Relaxed structures from a DFT study of Cu on Hf's site at the coherent twin boundary through the cations on (111) in HfN (Fm-3m)

They can include metastable forms and reference structures, such as a clean host or a free molecule. Learned potentials proposed many of the starting structures, and made any amorphous part.

A guest at one site (CuHf125N126), relaxed in r2SCAN:
252
Lattice="9.6 0 0 -4.8 8.3139 0 0 0 36.7369" pbc="T T T"
Hf 1.6 0.924 1.245
Hf 6.4 3.695 1.248
Hf 1.6 6.466 1.236
Hf 4.799 0.929 1.25
Hf 8.001 0.929 1.25
Hf -0.004 3.692 1.25
Hf 3.204 3.692 1.25
Hf -1.605 6.464 1.25
Hf 4.805 6.464 1.25
N 6.4 1.845 2.547
N -1.598 4.62 2.547
N 1.6 4.615 2.542
N 4.798 4.62 2.547
N -0.003 7.392 2.542
N 3.203 7.392 2.542
N 0.003 1.846 2.555
N 3.197 1.846 2.555
N -3.2 7.394 2.555
Hf 0.003 5.544 3.85
Hf 3.197 5.544 3.85
Hf 1.6 8.31 3.85
Hf 0.001 0.001 3.862
Hf 3.199 0.001 3.862
Hf 1.6 2.77 3.862
Hf 4.807 2.775 3.853
Hf 7.993 2.775 3.853
Hf 6.4 5.535 3.853
N 1.6 6.466 5.135
N 1.6 0.924 5.188
N 4.788 0.934 5.183
N 8.012 0.934 5.183
N -0.003 3.679 5.183
N 3.203 3.679 5.183
N 6.4 3.695 5.186
N -1.615 6.471 5.183
N 4.815 6.471 5.183
Hf 1.6 4.652 6.442
Hf 0.029 7.373 6.442
Hf 3.171 7.373 6.442
Hf 0.023 1.834 6.52
Hf 3.177 1.834 6.52
Hf 6.4 1.846 6.473
Hf -1.599 4.62 6.473
Hf 4.799 4.62 6.473
Hf -3.2 7.417 6.52
N 6.4 0 7.736
N -1.586 2.763 7.744
N 1.6 2.835 7.705
N 4.786 2.763 7.744
N 0 5.543 7.736
N 3.2 5.543 7.736
N -3.2 5.558 7.744
N -1.545 8.282 7.705
N 4.745 8.282 7.705
Cu 1.6 0.924 9.121
Hf 4.795 0.891 9.121
Hf 8.005 0.891 9.121
Hf 0.031 3.707 9.121
Hf 3.17 3.707 9.121
Hf 6.4 3.695 9.121
Hf -1.574 6.487 9.121
Hf 1.6 6.466 9.121
Hf 4.774 6.487 9.121
N 6.4 0 10.506
N -1.586 2.763 10.498
N 1.6 2.835 10.538
N 4.786 2.763 10.498
N 0 5.543 10.506
N 3.2 5.543 10.506
N -3.2 5.558 10.498
N -1.545 8.282 10.538
N 4.745 8.282 10.538
Hf 0.023 1.834 11.723
Hf 3.177 1.834 11.723
Hf -3.2 7.417 11.723
Hf 6.4 1.846 11.769
Hf -1.599 4.62 11.769
Hf 4.799 4.62 11.769
Hf 1.6 4.652 11.8
Hf 0.029 7.373 11.8
Hf 3.171 7.373 11.8
N 1.6 0.924 13.055
N 4.788 0.934 13.059
N 8.012 0.934 13.059
N -0.003 3.679 13.059
N 3.203 3.679 13.059
N 6.4 3.695 13.056
N -1.615 6.471 13.059
N 1.6 6.466 13.107
N 4.815 6.471 13.059
Hf 0.001 0.001 14.381
Hf 3.199 0.001 14.381
Hf 1.6 2.77 14.381
Hf 4.807 2.775 14.389
Hf 7.993 2.775 14.389
Hf 0.003 5.544 14.393
Hf 3.197 5.544 14.393
Hf 6.4 5.535 14.389
Hf 1.6 8.31 14.393
N 0.003 1.846 15.687
N 3.197 1.846 15.687
N 6.4 1.845 15.695
N -1.598 4.62 15.695
N 1.6 4.615 15.701
N 4.798 4.62 15.695
N -3.2 7.394 15.687
N -0.003 7.392 15.701
N 3.203 7.392 15.701
Hf 1.6 0.924 16.997
Hf 4.799 0.929 16.992
Hf 8.001 0.929 16.992
Hf -0.004 3.692 16.992
Hf 3.204 3.692 16.992
Hf 6.4 3.695 16.994
Hf -1.605 6.464 16.992
Hf 1.6 6.466 17.006
Hf 4.805 6.464 16.992
N 6.4 0.001 18.301
N -1.601 2.772 18.307
N 1.6 2.774 18.301
N 4.801 2.772 18.307
N -3.2 5.542 18.307
N -0.001 5.542 18.301
N 3.201 5.542 18.301
N -1.597 8.312 18.301
N 4.797 8.312 18.301
Hf 0.002 1.846 19.611
Hf 3.198 1.846 19.611
Hf 6.4 1.843 19.611
Hf -1.596 4.621 19.611
Hf 1.6 4.619 19.614
Hf 4.796 4.621 19.611
Hf -3.2 7.392 19.611
Hf 0 7.39 19.614
Hf 3.2 7.39 19.614
N 1.6 0.924 20.913
N 4.799 0.926 20.91
N 8.002 0.926 20.91
N -0.001 3.693 20.91
N 3.201 3.693 20.91
N 6.4 3.695 20.904
N -1.602 6.467 20.91
N 1.6 6.466 20.909
N 4.802 6.467 20.91
Hf 6.4 -0.001 22.214
Hf 1.6 2.774 22.213
Hf 4.802 2.772 22.216
Hf 7.998 2.772 22.216
Hf 0.001 5.543 22.214
Hf 3.199 5.543 22.214
Hf 6.4 5.54 22.216
Hf -1.598 8.313 22.213
Hf 4.798 8.313 22.213
N 0.003 1.846 23.546
N 3.197 1.846 23.546
N 6.4 1.846 23.546
N -1.599 4.62 23.546
N 1.6 4.618 23.548
N 4.799 4.62 23.546
N -3.2 7.393 23.546
N -0.001 7.391 23.548
N 3.201 7.391 23.548
Hf 1.6 0.924 24.842
Hf 4.802 0.925 24.838
Hf 7.998 0.925 24.838
Hf -0.002 3.696 24.838
Hf 3.202 3.696 24.838
Hf 6.4 3.695 24.835
Hf -1.6 6.464 24.838
Hf 1.6 6.466 24.837
Hf 4.8 6.464 24.838
N 0 0 26.097
N 3.2 0 26.097
N 6.4 -0.001 26.099
N -1.601 2.772 26.099
N 1.6 2.772 26.097
N 4.801 2.772 26.099
N -3.2 5.542 26.099
N 0.001 5.543 26.099
N 3.2 5.543 26.099
Hf -0.001 1.848 27.49
Hf 3.201 1.848 27.49
Hf 6.4 1.847 27.49
Hf -1.599 4.619 27.49
Hf 1.6 4.619 27.49
Hf 4.799 4.619 27.49
Hf -3.2 7.389 27.49
Hf 0 7.39 27.49
Hf 3.2 7.39 27.49
N 0 0 28.882
N 3.2 0 28.882
N 6.4 -0.001 28.881
N -1.601 2.772 28.88
N 1.6 2.772 28.882
N 4.801 2.772 28.88
N -3.2 5.542 28.88
N 0.001 5.543 28.881
N 3.2 5.543 28.881
Hf 1.6 0.924 30.137
Hf 4.802 0.925 30.141
Hf 7.998 0.925 30.141
Hf -0.002 3.696 30.141
Hf 3.202 3.696 30.141
Hf 6.4 3.695 30.144
Hf -1.6 6.464 30.141
Hf 1.6 6.466 30.142
Hf 4.8 6.464 30.141
N 0.003 1.846 31.433
N 3.197 1.846 31.433
N 6.4 1.846 31.434
N -1.599 4.62 31.434
N 1.6 4.618 31.431
N 4.799 4.62 31.434
N -3.2 7.393 31.433
N -0.001 7.391 31.431
N 3.201 7.391 31.431
Hf 6.4 -0.001 32.765
Hf 1.6 2.774 32.766
Hf 4.802 2.772 32.763
Hf 7.998 2.772 32.763
Hf 0.001 5.543 32.765
Hf 3.199 5.543 32.765
Hf 6.4 5.54 32.763
Hf -1.598 8.313 32.766
Hf 4.798 8.313 32.766
N 1.6 0.924 34.066
N 4.799 0.926 34.07
N 8.002 0.926 34.07
N -0.001 3.693 34.07
N 3.201 3.693 34.07
N 6.4 3.695 34.075
N -1.602 6.467 34.07
N 1.6 6.466 34.071
N 4.802 6.467 34.07
Hf 0.002 1.846 35.368
Hf 3.198 1.846 35.368
Hf 6.4 1.843 35.368
Hf -1.596 4.621 35.368
Hf 1.6 4.619 35.365
Hf 4.796 4.621 35.368
Hf -3.2 7.392 35.368
Hf 0 7.39 35.365
Hf 3.2 7.39 35.365
N 6.4 0.001 36.678
N -1.601 2.772 36.672
N 1.6 2.774 36.679
N 4.801 2.772 36.672
N -3.2 5.542 36.672
N -0.001 5.542 36.678
N 3.201 5.542 36.678
N -1.597 8.312 36.679
N 4.797 8.312 36.679

A guest at one site (CuHf125N126), relaxed in r2SCAN:
252
Lattice="9.6 0 0 -4.8 8.3139 0 0 0 36.7369" pbc="T T T"
Hf 8 0.922 1.247
Hf -0.016 3.704 1.24
Hf 6.416 3.704 1.24
Hf -1.6 6.448 1.24
Hf 1.601 6.467 1.247
Hf 4.799 6.467 1.247
Hf 1.6 0.924 1.254
Hf 4.8 0.924 1.254
Hf 3.2 3.695 1.254
N 3.2 7.39 2.481
N 3.2 1.848 2.551
N 0.018 1.858 2.556
N 6.382 1.858 2.556
N -1.6 4.619 2.573
N 1.6 4.598 2.556
N 4.8 4.598 2.556
N -3.182 7.4 2.556
N -0.018 7.4 2.556
Hf 8 2.757 3.844
Hf 0.012 5.55 3.844
Hf 6.388 5.55 3.844
Hf 3.2 5.598 3.813
Hf 1.648 8.286 3.813
Hf 4.752 8.286 3.813
Hf 3.2 0.034 3.893
Hf 1.63 2.754 3.893
Hf 4.77 2.754 3.893
N 1.539 0.888 5.111
N 4.861 0.888 5.111
N 3.2 3.766 5.111
N 8 0.942 5.184
N -0.004 3.698 5.181
N 6.404 3.698 5.181
N -1.6 6.461 5.181
N 1.585 6.457 5.184
N 4.815 6.457 5.184
Hf 3.2 7.39 6.439
Hf 0.051 1.844 6.476
Hf 6.349 1.844 6.476
Hf -1.6 4.619 6.504
Hf 1.629 4.576 6.476
Hf 4.771 4.576 6.476
Hf -3.177 7.436 6.476
Hf -0.023 7.436 6.476
Cu 3.2 1.848 6.869
N 0.002 0.001 7.73
N 6.398 0.001 7.73
N 8 2.756 7.717
N 3.2 5.54 7.73
N 0.013 5.55 7.717
N 6.387 5.55 7.717
N 1.554 2.798 7.751
N 4.846 2.798 7.751
N -1.6 8.26 7.751
Hf 1.61 0.929 9.115
Hf 4.79 0.929 9.115
Hf 8 0.918 9.112
Hf -0.018 3.705 9.14
Hf 3.2 3.684 9.115
Hf 6.418 3.705 9.14
Hf -1.6 6.446 9.14
Hf 1.605 6.469 9.112
Hf 4.795 6.469 9.112
N 6.401 -0.001 10.515
N 9.599 -0.001 10.515
N 1.594 2.775 10.513
N 4.806 2.775 10.513
N 8 2.769 10.514
N 0.002 5.544 10.514
N 3.2 5.544 10.515
N 6.398 5.544 10.514
N -1.6 8.307 10.513
Hf 0.001 1.845 11.755
Hf 3.2 1.848 11.765
Hf 6.399 1.845 11.755
Hf -1.6 4.619 11.786
Hf 1.602 4.619 11.755
Hf 4.798 4.619 11.755
Hf -3.202 7.392 11.755
Hf 0.002 7.392 11.755
Hf 3.2 7.39 11.769
N 1.599 0.923 13.061
N 4.801 0.923 13.061
N 8 0.926 13.06
N 0.004 3.693 13.06
N 3.2 3.696 13.061
N 6.396 3.693 13.06
N -1.6 6.471 13.06
N 1.598 6.465 13.06
N 4.802 6.465 13.06
Hf 0.002 0.001 14.396
Hf 6.398 0.001 14.396
Hf 1.596 2.774 14.394
Hf 4.804 2.774 14.394
Hf 8 2.767 14.396
Hf 0.003 5.545 14.396
Hf 3.2 5.541 14.396
Hf 6.397 5.545 14.396
Hf -1.6 8.309 14.394
N 0.001 1.847 15.697
N 3.2 1.848 15.69
N 6.399 1.847 15.697
N -1.6 4.619 15.694
N 1.601 4.618 15.697
N 4.799 4.618 15.697
N -3.2 7.391 15.697
N 0 7.391 15.697
N 3.2 7.39 15.694
Hf 1.601 0.924 16.991
Hf 4.799 0.924 16.991
Hf 8 0.926 16.99
Hf 0.001 3.694 16.992
Hf 3.2 3.694 16.991
Hf 6.399 3.694 16.992
Hf -1.6 6.468 16.992
Hf 1.598 6.465 16.99
Hf 4.802 6.465 16.99
N 3.2 0 18.304
N 6.401 -0.001 18.302
N 9.599 -0.001 18.302
N -1.6 2.772 18.303
N 1.6 2.771 18.304
N 4.8 2.771 18.304
N -3.2 5.542 18.303
N 0 5.542 18.303
N 3.2 5.544 18.302
Hf 0 1.847 19.614
Hf 3.2 1.848 19.611
Hf 6.4 1.847 19.614
Hf -1.6 4.619 19.612
Hf 1.6 4.619 19.614
Hf 4.8 4.619 19.614
Hf -3.201 7.39 19.614
Hf 0.001 7.39 19.614
Hf 3.2 7.39 19.614
N 1.601 0.924 20.909
N 4.799 0.924 20.909
N 8 0.924 20.909
N 0 3.695 20.908
N 3.2 3.694 20.909
N 6.4 3.695 20.908
N -1.6 6.467 20.908
N 1.6 6.466 20.909
N 4.8 6.466 20.909
Hf 3.2 0.001 22.214
Hf 6.401 -0.001 22.212
Hf 9.599 -0.001 22.212
Hf -1.6 2.773 22.214
Hf 1.601 2.771 22.214
Hf 4.799 2.771 22.214
Hf -3.198 5.542 22.214
Hf -0.002 5.542 22.214
Hf 3.2 5.544 22.212
N 0.001 1.846 23.545
N 3.2 1.848 23.547
N 6.399 1.846 23.545
N -1.6 4.619 23.545
N 1.602 4.619 23.545
N 4.798 4.619 23.545
N -3.201 7.392 23.545
N 0.001 7.392 23.545
N 3.2 7.39 23.546
Hf 1.6 0.924 24.839
Hf 4.8 0.924 24.839
Hf 8 0.924 24.837
Hf -0.002 3.696 24.835
Hf 3.2 3.695 24.839
Hf 6.402 3.696 24.835
Hf -1.6 6.465 24.835
Hf 1.6 6.466 24.837
Hf 4.8 6.466 24.837
N 0 0 26.097
N 3.2 -0.001 26.098
N 6.4 0 26.097
N -1.6 2.773 26.099
N 1.599 2.772 26.098
N 4.801 2.772 26.098
N -3.199 5.542 26.099
N -0.001 5.542 26.099
N 3.2 5.543 26.097
Hf 0 1.847 27.488
Hf 3.2 1.848 27.49
Hf 6.4 1.847 27.488
Hf -1.6 4.619 27.49
Hf 1.601 4.619 27.488
Hf 4.799 4.619 27.488
Hf -3.201 7.39 27.488
Hf 0.001 7.39 27.488
Hf 3.2 7.39 27.489
N 3.2 0.002 28.882
N 6.401 -0.001 28.876
N 9.599 -0.001 28.876
N 1.602 2.77 28.882
N 4.798 2.77 28.882
N 8 2.768 28.881
N 0.003 5.544 28.881
N 3.2 5.544 28.876
N 6.397 5.544 28.881
Hf 1.594 0.92 30.138
Hf 4.806 0.92 30.138
Hf 8 0.92 30.144
Hf 0.001 3.695 30.13
Hf 3.2 3.702 30.138
Hf 6.399 3.695 30.13
Hf -1.6 6.467 30.13
Hf 1.603 6.468 30.144
Hf 4.797 6.468 30.144
N 3.2 1.848 31.426
N 0.006 1.856 31.431
N 6.394 1.856 31.431
N -1.6 4.619 31.437
N 1.595 4.609 31.431
N 4.805 4.609 31.431
N -3.189 7.391 31.431
N -0.011 7.391 31.431
N 3.2 7.39 31.432
Hf 3.2 0.003 32.77
Hf 1.603 2.77 32.77
Hf 4.797 2.77 32.77
Hf 8 2.757 32.766
Hf 0.012 5.55 32.766
Hf 3.2 5.547 32.758
Hf 6.388 5.55 32.766
Hf 1.604 8.312 32.758
Hf 4.796 8.312 32.758
N 1.593 0.92 34.066
N 4.807 0.92 34.066
N 8 0.928 34.075
N -0.007 3.699 34.059
N 3.2 3.703 34.066
N 6.407 3.699 34.059
N -1.6 6.458 34.059
N 1.596 6.464 34.075
N 4.804 6.464 34.075
Hf 3.2 7.39 35.343
Hf 3.2 1.848 35.364
Hf 0.007 1.856 35.367
Hf 6.393 1.856 35.367
Hf -1.6 4.619 35.372
Hf 1.596 4.608 35.367
Hf 4.804 4.608 35.367
Hf -3.189 7.392 35.367
Hf -0.011 7.392 35.367
N 3.2 0.004 36.687
N 6.401 -0.001 36.666
N 9.599 -0.001 36.666
N 1.603 2.769 36.687
N 4.797 2.769 36.687
N 8 2.758 36.668
N 0.011 5.549 36.668
N 3.2 5.544 36.666
N 6.389 5.549 36.668

A guest at one site (CuHf125N126), relaxed in r2SCAN with forces of up to 0.10 eV/Å left:
252
Lattice="9.6 0 0 -4.8 8.3139 0 0 0 36.7369" pbc="T T T"
Hf 4.8 0.924 1.249
Hf 0 3.742 1.212
Hf 3.2 3.695 1.249
Hf 6.4 3.695 1.249
Hf -1.559 6.443 1.212
Hf 1.559 6.443 1.212
Hf 1.579 0.912 1.292
Hf 8.021 0.912 1.292
Hf 4.8 6.491 1.292
N 0 1.884 2.507
N -3.168 7.372 2.507
N 3.168 7.372 2.507
N 3.202 1.849 2.551
N 6.398 1.849 2.551
N -1.612 4.612 2.552
N 1.612 4.612 2.552
N 4.8 4.617 2.551
N 0 7.404 2.552
Hf -1.569 2.743 3.825
Hf 1.569 2.743 3.825
Hf 0 5.543 3.833
Hf -3.208 5.584 3.825
Hf 3.208 5.584 3.825
Hf -1.64 8.301 3.825
Hf 1.64 8.301 3.825
Hf 4.8 2.771 3.855
Cu 0 0 4.306
N 4.8 0.929 5.172
N 1.661 0.959 5.191
N 7.939 0.959 5.191
N 0 3.689 5.168
N 3.205 3.692 5.172
N 6.395 3.692 5.172
N 4.8 6.396 5.191
N -1.605 6.469 5.168
N 1.605 6.469 5.168
Hf 0 1.847 6.461
Hf 3.213 1.855 6.521
Hf 6.387 1.855 6.521
Hf -1.6 4.619 6.455
Hf 1.6 4.619 6.455
Hf 4.8 4.603 6.521
Hf -3.2 7.39 6.461
Hf 0 7.39 6.455
Hf 3.2 7.39 6.461
N 0 0 7.718
N -1.591 2.769 7.715
N 1.591 2.769 7.715
N 4.8 2.771 7.741
N 0 5.543 7.715
N -3.198 5.552 7.715
N 3.198 5.552 7.715
N -1.607 8.307 7.715
N 1.607 8.307 7.715
Hf 1.596 0.922 9.112
Hf 4.8 0.916 9.115
Hf 8.004 0.922 9.112
Hf 0 3.698 9.111
Hf 3.194 3.699 9.115
Hf 6.406 3.699 9.115
Hf -1.598 6.465 9.111
Hf 1.598 6.465 9.111
Hf 4.8 6.471 9.112
N 0 0 10.504
N 3.199 0.003 10.502
N 6.401 0.003 10.502
N 1.602 2.769 10.502
N 4.8 2.771 10.506
N 7.998 2.769 10.502
N 0 5.543 10.501
N 3.203 5.542 10.502
N 6.397 5.542 10.502
Hf 0 1.85 11.771
Hf 3.201 1.848 11.78
Hf 6.399 1.848 11.78
Hf -1.599 4.62 11.776
Hf 1.599 4.62 11.776
Hf 4.8 4.618 11.78
Hf -3.198 7.389 11.771
Hf 0 7.388 11.776
Hf 3.198 7.389 11.771
N 1.597 0.922 13.06
N 4.8 0.922 13.059
N 8.003 0.922 13.06
N 0 3.693 13.06
N 3.199 3.696 13.059
N 6.401 3.696 13.059
N -1.602 6.468 13.06
N 1.602 6.468 13.06
N 4.8 6.47 13.06
Hf 0 0 14.39
Hf 3.202 0.001 14.388
Hf 6.398 0.001 14.388
Hf -1.601 2.773 14.388
Hf 1.601 2.773 14.388
Hf 4.8 2.771 14.388
Hf -3.2 5.541 14.388
Hf 0 5.543 14.386
Hf 3.2 5.541 14.388
N 0 1.849 15.696
N 3.199 1.847 15.698
N 6.401 1.847 15.698
N -1.599 4.62 15.698
N 1.599 4.62 15.698
N 4.8 4.619 15.698
N -3.199 7.389 15.696
N 0 7.389 15.698
N 3.199 7.389 15.696
Hf 1.599 0.923 16.995
Hf 4.8 0.924 16.994
Hf 8.001 0.923 16.995
Hf 0 3.694 16.996
Hf 3.2 3.695 16.994
Hf 6.4 3.695 16.994
Hf -1.601 6.467 16.996
Hf 1.601 6.467 16.996
Hf 4.8 6.467 16.995
N 0 0 18.305
N 3.201 0.001 18.304
N 6.399 0.001 18.304
N 1.601 2.772 18.304
N 4.8 2.771 18.305
N 7.999 2.772 18.304
N 0 5.543 18.301
N 3.2 5.541 18.304
N 6.4 5.541 18.304
Hf 0 1.848 19.612
Hf 3.199 1.847 19.613
Hf 6.401 1.847 19.613
Hf -1.598 4.62 19.612
Hf 1.598 4.62 19.612
Hf 4.8 4.62 19.613
Hf -3.199 7.39 19.612
Hf 0 7.388 19.612
Hf 3.199 7.39 19.612
N 1.599 0.923 20.91
N 4.8 0.924 20.907
N 8.001 0.923 20.91
N 0 3.694 20.912
N 3.2 3.695 20.907
N 6.4 3.695 20.907
N -1.601 6.467 20.912
N 1.601 6.467 20.912
N 4.8 6.468 20.91
Hf 0 0 22.219
Hf 3.201 0.002 22.218
Hf 6.399 0.002 22.218
Hf 1.602 2.771 22.218
Hf 4.8 2.771 22.22
Hf 7.998 2.771 22.218
Hf 0 5.543 22.216
Hf 3.201 5.541 22.218
Hf 6.399 5.541 22.218
N 0 1.848 23.546
N 3.198 1.847 23.548
N 6.402 1.847 23.548
N -1.599 4.62 23.547
N 1.599 4.62 23.547
N 4.8 4.621 23.548
N -3.2 7.39 23.546
N 0 7.389 23.547
N 3.2 7.39 23.546
Hf 1.6 0.924 24.837
Hf 4.8 0.925 24.834
Hf 8 0.924 24.837
Hf 0 3.695 24.836
Hf 3.201 3.694 24.834
Hf 6.399 3.694 24.834
Hf -1.6 6.466 24.836
Hf 1.6 6.466 24.836
Hf 4.8 6.466 24.837
N 0 0 26.1
N 3.2 -0.001 26.101
N 6.4 -0.001 26.101
N -1.6 2.772 26.101
N 1.6 2.772 26.101
N 4.8 2.771 26.103
N -3.2 5.543 26.101
N 0 5.543 26.102
N 3.2 5.543 26.101
Hf 0 1.848 27.492
Hf 3.2 1.848 27.492
Hf 6.4 1.848 27.492
Hf -1.601 4.618 27.492
Hf 1.601 4.618 27.492
Hf 4.8 4.618 27.492
Hf -3.2 7.39 27.492
Hf 0 7.391 27.492
Hf 3.2 7.39 27.492
N 0 0 28.881
N 3.198 0.001 28.883
N 6.402 0.001 28.883
N 1.6 2.769 28.883
N 4.8 2.771 28.887
N 8 2.769 28.883
N 0 5.543 28.885
N 3.202 5.543 28.883
N 6.398 5.543 28.883
Hf 1.599 0.923 30.139
Hf 4.8 0.921 30.137
Hf 8.001 0.923 30.139
Hf 0 3.696 30.133
Hf 3.198 3.696 30.137
Hf 6.402 3.696 30.137
Hf -1.599 6.466 30.133
Hf 1.599 6.466 30.133
Hf 4.8 6.468 30.139
N 3.204 1.85 31.429
N 6.397 1.85 31.429
N 0 1.851 31.432
N -1.604 4.617 31.434
N 1.604 4.617 31.434
N 4.8 4.615 31.429
N -3.197 7.388 31.432
N 0 7.394 31.434
N 3.197 7.388 31.432
Hf 0 0 32.772
Hf 3.195 0.004 32.769
Hf 6.405 0.004 32.769
Hf 1.601 2.765 32.769
Hf 4.8 2.771 32.77
Hf 7.999 2.765 32.769
Hf 0 5.543 32.756
Hf 3.206 5.545 32.769
Hf 6.395 5.545 32.769
N 1.601 0.924 34.075
N 4.8 0.921 34.064
N 7.999 0.924 34.075
N 0 3.694 34.064
N 3.198 3.696 34.064
N 6.402 3.696 34.064
N -1.601 6.467 34.064
N 1.601 6.467 34.064
N 4.8 6.465 34.075
Hf 0 1.848 35.362
Hf 3.204 1.85 35.367
Hf 6.396 1.85 35.367
Hf -1.6 4.619 35.361
Hf 1.6 4.619 35.361
Hf 4.8 4.614 35.367
Hf -3.199 7.39 35.362
Hf 0 7.39 35.361
Hf 3.199 7.39 35.362
N 0 5.543 36.614
N 0 0 36.681
N 3.187 0.003 36.682
N 6.413 0.003 36.682
N 1.596 2.759 36.682
N 4.8 2.771 36.68
N 8.004 2.759 36.682
N 3.209 5.553 36.682
N 6.391 5.553 36.682
